First-principles data

formula	space group	system	method	remark	result
YIrIn	C2/m, no. 12	on the lattice of YCoIn	DFT (PBEsol)	-	density of states within about 0.2 eV of the Fermi level 0.641 states/eV per atom
ScPd2Ga4	R-3m	+2% uniaxial strain along [11-20]	HSE06 hybrid DFT	-	density of states within about 0.2 eV of the Fermi level 0.267 states/eV per atom; energy relative to the unstrained cell 2.097 meV/atom; uniaxial stress, positive in tension 2.145 GPa
SnGeS3	P-31m, no. 162	-	rVV10	-	density of states within about 0.2 eV of the Fermi level 0.488 states/eV per atom
In2AlAs2Sb	P-3m1, no. 164	-1% biaxial strain in the (0001) plane	r2SCAN meta-GGA	-	density of states within about 0.2 eV of the Fermi level 0.399 states/eV per atom; energy relative to the unstrained cell 1.635 meV/atom; mean in-plane stress, positive in tension -1.149 GPa
W2Al3C5	R-3m	-	DFT (PBEsol)	-	density of states within about 0.2 eV of the Fermi level 0.356 states/eV per atom
InNi5	P-62m, no. 189	-	DFT (PBEsol)	-	density of states within about 0.2 eV of the Fermi level 1.392 states/eV per atom; spin polarisation near the Fermi level -51.70 %; largest spin moment on one atom 0.340 μB
YRu3AlAs	P-6m2	-	HSE06 hybrid DFT	doubtful	density of states within about 0.2 eV of the Fermi level 0.617 states/eV per atom
perovskite-type Mn4C	Pm-3m, no. 221	+3.6% uniaxial strain along [001]	DFT (PBEsol)	doubtful	density of states within about 0.2 eV of the Fermi level 0.831 states/eV per atom; largest spin moment on one atom 3.234 μB; magnetocrystalline anisotropy (positive for an easy axis) -0.017 meV/atom; magnetocrystalline anisotropy per volume (positive for an easy axis) -0.251 MJ/m³; orbital moment of the most magnetic element 0.021 μB; energy relative to the unstrained cell 19.27 meV/atom
Sr2Au3Ag4	Fmmm, no. 69	on the lattice of Sr2Pd3Ag4	HSE06 hybrid DFT	-	density of states within about 0.2 eV of the Fermi level 0.277 states/eV per atom
PtCu3	Pmm2, no. 25	-3% uniaxial strain along [010], other dimensions held	DFT (PBEsol)	-	density of states within about 0.2 eV of the Fermi level 0.340 states/eV per atom; mean Fermi velocity 6.138 10⁵ m/s; uniaxial stress, positive in tension -10.80 GPa
HgInSb	C2/m	on the lattice of HgBiSb	WC	-	density of states within about 0.2 eV of the Fermi level 0.526 states/eV per atom
SnSi8C	R3m, no. 160	-	GFN1-xTB (tight binding)	-	density of states within about 0.2 eV of the Fermi level 0.142 states/eV per atom